amorphous InGaZnO4, O atom (bonded to 1 In, 1 Ga and 1 Zn; to 1 In, 1 Ga and 2 Zn without the defect; 3.64 Å from the defect) at interstitial H (charge -1; as a hydroxyl; nearest metals Ga at 2.6 Å, Zn at 2.6 Å, Zn at 2.7 Å, In at 3.0 Å and Ga at 3.2 Å) / LAK on r2SCAN geometries (remark: such values missed their lab check; a learned potential made the glass; it may ionize in a larger cell; metals trap two of the electrons, and in HSE06 such forms are almost never as stable as charge +1; includes a lasting rearrangement of the glass) / NQCC C_Q for ¹⁷O: 4.50 MHz
SiO2 (amorphous, 4.1 surface OH per nm²), surface O atom (bonded to Si, and to Hf of the adsorbate; 0.5 Å below the adsorbate-free surface's top heavy atom; one of 2 alike) beside the adsorbed product of the step O-H* + O-HfI3* → (O)2HfI2* + HI (earlier: HfI4 binds at O-H and loses I as HI), coverage 0.69 per nm² / r2SCAN+rVV10 (remark: one small patch, and a learned potential made the glass; the surface is metastable, as it has a lower form; the product may have lower forms) / length of the O–Si bond: 1.62 angstrom / O–Hf(ads) bond length: 1.89 angstrom